Simulation summary

Crystal, Symmetry, System, Method, Remark, Result
CaF2-type nickel disilicide, -, germanium at the silicon position (Ge_Si), GGA-PBEsol, not checked against measurements, "ΔE^f (hydrostatic, ΔV/V_0 = -1.5%) 50 meV; ΔE^f (hydrostatic, ΔV/V_0 = +1.5%) -49 meV; E_f(ε) − E_f(0) for biaxial strain ε = -2% in the (001) plane 40 meV; E_f(ε) − E_f(0) for biaxial strain ε = +2% in the (001) plane -31 meV; strain-induced shift in formation energy, uniaxial stress along [100], ε = -1% 6 meV; strain-induced shift in formation energy, uniaxial stress along [100], ε = +1% -5 meV"
L12 scandium trialuminide, Pm-3m, ruthenium at the aluminum position (Ru_Al), GGA-PBEsol, not checked against measurements, "ΔE^f (hydrostatic, ΔV/V_0 = -1.5%) -24 meV; ΔE^f (hydrostatic, ΔV/V_0 = +1.5%) 25 meV; ΔE_f at -2% biaxial strain in the (001) plane, lowest-energy defect orientation -69 meV; ΔE_f at +2% biaxial strain in the (001) plane, lowest-energy defect orientation 19 meV; change in defect formation energy at -1% strain under uniaxial stress along [100], most favorable orientation -20 meV; change in defect formation energy at +1% strain under uniaxial stress along [100], most favorable orientation 5 meV"